Simulation summary

At the LAK on r2SCAN geometries level, an O atom (bonded to 2 In and 2 Zn; 3.48 Å from the defect) at an O vacancy (charge +2; the missing O was bonded to 3 In and 1 Zn; nearest metals Zn at 2.1 Å, In at 2.2 Å, In at 2.5 Å, In at 2.7 Å and Zn at 3.4 Å) in amorphous ternary oxide containing indium and zinc in a mole ratio of 1 to 1 (remark: such values missed their lab check; a learned potential made the glass) shows an oxygen-17 quadrupolar coupling C_Q of -1.24 MHz.
At the HSE06 on r2SCAN geometries level, an O atom (bonded to 1 In, 1 Ga and 1 Zn at 1.83 to 2.16 Å) in amorphous phase of In-Ga-Zn-O with 1:3:2 cation stoichiometry (undefected host, quenched structure no. 2) (remark: such values missed their lab check; a learned potential made the glass) shows an oxygen-17 quadrupolar coupling C_Q of 4.83 MHz.
According to HSE06 on r2SCAN geometries, an O atom (bonded to 1 Ga and 3 Zn; 3.35 Å from the defect) at an O vacancy (charge +2; the missing O was bonded to 2 In and 1 Zn; nearest metals In at 2.2 Å, Zn at 2.5 Å, Ga at 2.9 Å, In at 3.4 Å and Zn at 3.5 Å) in a-InGaZnO4 cooled at a rate of 3 × 10¹² K/s (remark: such values missed their lab check; a learned potential made the glass) has an oxygen-17 quadrupolar coupling C_Q of 2.98 MHz.
According to r²SCAN, an O atom (bonded to 1 In and 2 Ga at 1.91 to 2.16 Å) in amorphous ternary oxide containing indium and gallium in a mole ratio of 1 to 1 (undefected host, quenched structure no. 3) (remark: such values missed their lab check; a learned potential made the glass) has an oxygen-17 quadrupolar coupling C_Q of 3.50 MHz and a η (EFG) of 0.32.
According to LAK on r2SCAN geometries, an O atom (bonded to 1 Ga and 3 Zn at 1.94 to 2.11 Å) in amorphous phase of In-Ga-Zn-O with 4:2:3 cation stoichiometry (undefected host, quenched structure no. 4) (remark: such values missed their lab check; a learned potential made the glass) has an oxygen-17 quadrupolar coupling C_Q of 2.83 MHz.
According to HSE06 on r2SCAN geometries, an O atom (bonded to 2 In and 1 Ga; 2.92 Å from the defect) at interstitial H (charge -1; as a hydroxyl; nearest metals In at 2.4 Å, In at 2.5 Å, In at 2.6 Å, Ga at 2.8 Å and In at 3.1 Å) in amorphous ternary oxide containing indium and gallium in a mole ratio of 2 to 1 (remark: such values missed their lab check; a learned potential made the glass; the structure isn't a minimum in HSE06; it may ionize in a larger cell; metals trap two of the electrons, and in HSE06 such forms are almost never as stable as charge +1) has an oxygen-17 quadrupolar coupling C_Q of 3.80 MHz.
At the r²SCAN level, an O atom (bonded to 2 In and 1 Ga; 2.40 Å from the defect) at interstitial H (charge +1; as a hydroxyl; nearest metals In at 2.6 Å, In at 2.7 Å, In at 2.8 Å, Ga at 3.0 Å and In at 3.2 Å) in amorphous phase of In-Ga-Zn-O with 10:1:1 cation stoichiometry (remark: such values missed their lab check; a learned potential made the glass) shows an oxygen-17 quadrupolar coupling C_Q of 4.69 MHz and a η (EFG) of 0.82.
According to LAK on r2SCAN geometries, an O atom (bonded to 2 In and 2 Zn; 3.10 Å from the defect) at an O vacancy holding one H (charge -1; as H on metal; the missing O was bonded to 1 In, 1 Ga and 1 Zn; nearest metals Ga at 1.9 Å, Zn at 1.9 Å, In at 2.2 Å, In at 3.5 Å and Ga at 3.5 Å) in amorphous phase of In-Ga-Zn-O with 2:1:2 cation stoichiometry (remark: such values missed their lab check; a learned potential made the glass; it may ionize in a larger cell; metals trap two of the electrons, and in HSE06 such forms are almost never as stable as charge +1) has an oxygen-17 quadrupolar coupling C_Q of 3.27 MHz.
According to LAK on r2SCAN geometries, an O atom (bonded to 1 Ga and 4 Zn at 1.84 to 2.49 Å) in amorphous phase of In-Ga-Zn-O with 1:3:6 cation stoichiometry (undefected host, quenched structure no. 2) (remark: such values missed their lab check; a learned potential made the glass; the sign means little, as η is near 1) has an oxygen-17 quadrupolar coupling C_Q of 2.54 MHz.
At the HSE06 on r2SCAN geometries level, an O atom (bonded to 3 Ga at 1.86 to 1.89 Å) in amorphous ternary oxide containing indium and gallium in a mole ratio of 1 to 2 (undefected host, quenched structure no. 1) (remark: such values missed their lab check; a learned potential made the glass) shows an oxygen-17 quadrupolar coupling C_Q of 3.75 MHz.
According to LAK on r2SCAN geometries, an O atom (bonded to 3 In and 1 Ga; 3.74 Å from the defect) at interstitial H (charge -1; as a hydroxyl; nearest metals In at 2.3 Å, In at 2.4 Å, In at 2.4 Å, In at 2.8 Å and In at 2.9 Å) in amorphous phase of In-Ga-Zn-O with 3:1:2 cation stoichiometry (remark: such values missed their lab check; a learned potential made the glass; it may ionize in a larger cell; metals trap two of the electrons, and in HSE06 such forms are almost never as stable as charge +1) has an oxygen-17 quadrupolar coupling C_Q of -2.83 MHz.
According to LAK on r2SCAN geometries, an O atom (bonded to 2 In and 2 Zn; 2.98 Å from the defect) at interstitial H (charge +1; as a hydroxyl; nearest metals Zn at 2.4 Å, Zn at 2.6 Å, Zn at 2.6 Å, In at 2.7 Å and In at 2.8 Å) in amorphous In-Zn oxide (In:Zn = 1:2) (remark: such values missed their lab check; a learned potential made the glass) has an oxygen-17 quadrupolar coupling C_Q of 3.25 MHz.
According to r2SCAN with semicore states, an O atom (bonded to 1 In, 1 Ga and 1 Zn at 1.92 to 2.06 Å) in amorphous phase of In-Ga-Zn-O with 3:2:1 cation stoichiometry (undefected host, quenched structure no. 2) (remark: such values missed their lab check; a learned potential made the glass) has an oxygen-17 quadrupolar coupling C_Q of 4.48 MHz.
According to r²SCAN, an O atom (bonded to 1 In and 3 Ga; 2.59 Å from the defect) at interstitial H (charge -1; as H on metal; nearest metals Ga at 1.7 Å, In at 2.0 Å, Ga at 3.1 Å, Ga at 3.2 Å and Ga at 3.2 Å) in amorphous ternary oxide containing indium and gallium in a mole ratio of 1 to 5 (remark: such values missed their lab check; a learned potential made the glass; usually not the lowest form at this charge; includes a lasting rearrangement of the glass; the sign means little, as η is near 1) has an oxygen-17 quadrupolar coupling C_Q of 1.63 MHz and a η (EFG) of 0.97.
At the r²SCAN level, an O atom (bonded to 3 In; 2.62 Å from the defect) at an O vacancy holding one H (charge -1; as H on metal; the missing O was bonded to 2 In, 1 Ga and 1 Zn; nearest metals In at 1.5 Å, In at 1.8 Å, In at 2.6 Å, In at 2.8 Å and Ga at 3.4 Å) in amorphous phase of In-Ga-Zn-O with 2:3:1 cation stoichiometry (remark: such values missed their lab check; a learned potential made the glass; metals trap two of the electrons, and in HSE06 such forms are almost never as stable as charge +1) shows an oxygen-17 quadrupolar coupling C_Q of 5.54 MHz and a η (EFG) of 0.59.
According to LAK on r2SCAN geometries, an O atom (bonded to 1 In and 3 Zn; 3.27 Å from the defect) at interstitial H (charge -1; as a hydroxyl; nearest metals Zn at 2.4 Å, Zn at 2.6 Å, Zn at 2.6 Å, Ga at 2.7 Å and In at 2.7 Å) in amorphous In-Ga-Zn oxide (In:Ga:Zn = 1:1:4) (remark: such values missed their lab check; a learned potential made the glass; the structure isn't a minimum in HSE06; it may ionize in a larger cell; metals trap two of the electrons, and in HSE06 such forms are almost never as stable as charge +1) has an oxygen-17 quadrupolar coupling C_Q of 2.94 MHz.
At the r²SCAN level, an O atom (bonded to 1 In and 3 Zn; 3.16 Å from the defect) at an O vacancy (charge +2; the missing O was bonded to 1 In, 1 Ga and 2 Zn; nearest metals Zn at 1.8 Å, In at 2.1 Å, Zn at 2.5 Å, Ga at 2.7 Å and Zn at 3.1 Å) in amorphous In-Ga-Zn oxide (In:Ga:Zn = 2:1:3) (remark: such values missed their lab check; a learned potential made the glass; includes a lasting rearrangement of the glass) shows an oxygen-17 quadrupolar coupling C_Q of 2.94 MHz and a η (EFG) of 0.89.
At the HSE06 on r2SCAN geometries level, an O atom (bonded to 2 In, 1 Ga and 1 Zn; 3.86 Å from the defect) at an O vacancy holding two H (charge 0; as two H on metals; the missing O was bonded to 1 In, 1 Ga and 2 Zn; nearest metals In at 1.9 Å, Ga at 2.0 Å, Zn at 2.1 Å, Zn at 2.2 Å and Zn at 3.6 Å) in amorphous phase of In-Ga-Zn-O with 2:1:1 cation stoichiometry (remark: such values missed their lab check; a learned potential made the glass; the sign means little, as η is near 1) shows an oxygen-17 quadrupolar coupling C_Q of 4.18 MHz.
According to HSE06 on r2SCAN geometries, an O atom (bonded to 4 In; 3.97 Å from the defect) at interstitial H (charge -1; as a hydroxyl; nearest metals In at 2.5 Å, Zn at 2.7 Å, In at 2.7 Å, In at 2.8 Å and In at 3.1 Å) in amorphous In-Ga-Zn oxide (In:Ga:Zn = 3:1:1) (remark: such values missed their lab check; a learned potential made the glass; it may ionize in a larger cell; metals trap two of the electrons, and in HSE06 such forms are almost never as stable as charge +1; includes a lasting rearrangement of the glass) has an oxygen-17 quadrupolar coupling C_Q of 3.60 MHz.
At the r²SCAN level, an O atom (bonded to 2 Ga and 1 Zn at 1.88 to 2.13 Å) in amorphous Ga-Zn oxide (Ga:Zn = 2:1) (defect-free, quenched sample 1) (remark: such values missed their lab check; a learned potential made the glass) shows an oxygen-17 quadrupolar coupling C_Q of -3.85 MHz and a η (EFG) of 0.73.
At the LAK on r2SCAN geometries level, an O atom (bonded to 1 In, 1 Ga and 1 Zn; 2.76 Å from the defect) at an O vacancy holding one H (charge +1; as H on metal; the missing O was bonded to 3 Ga; nearest metals Ga at 1.8 Å, Ga at 2.0 Å, Ga at 2.1 Å, Ga at 2.8 Å and Ga at 3.4 Å) in amorphous In-Ga-Zn oxide (In:Ga:Zn = 1:4:1) (remark: such values missed their lab check; a learned potential made the glass) shows an oxygen-17 quadrupolar coupling C_Q of 3.52 MHz.
At the r²SCAN level, an O atom (bonded to 3 In and 1 Ga at 2.05 to 2.29 Å) in amorphous In-Ga-Zn oxide (In:Ga:Zn = 4:1:1) (defect-free, quenched sample 1) (remark: such values missed their lab check; a learned potential made the glass) shows an oxygen-17 quadrupolar coupling C_Q of -1.76 MHz and a η (EFG) of 0.82.
At the LAK on r2SCAN geometries level, an O atom (bonded to 2 In and 2 Zn; 3.06 Å from the defect) at an O vacancy (charge 0; the missing O was bonded to 1 In, 1 Ga and 1 Zn; nearest metals Zn at 1.5 Å, Ga at 1.7 Å, In at 2.7 Å, Zn at 3.2 Å and Zn at 3.4 Å) in amorphous phase of In-Ga-Zn-O with 5:1:6 cation stoichiometry (remark: such values missed their lab check; a learned potential made the glass; it may ionize in a larger cell) shows an oxygen-17 quadrupolar coupling C_Q of 2.40 MHz.
According to LAK on r2SCAN geometries, an O atom (bonded to 2 Ga and 1 Zn; 3.37 Å from the defect) at an O vacancy (charge +2; the missing O was bonded to 2 Ga and 1 Zn; nearest metals Zn at 1.9 Å, Ga at 2.2 Å, Zn at 2.5 Å, Zn at 2.6 Å and Ga at 2.9 Å) in amorphous phase of In-Ga-Zn-O with 1:1:2 cation stoichiometry (remark: such values missed their lab check; a learned potential made the glass; includes a lasting rearrangement of the glass) has an oxygen-17 quadrupolar coupling C_Q of 4.90 MHz.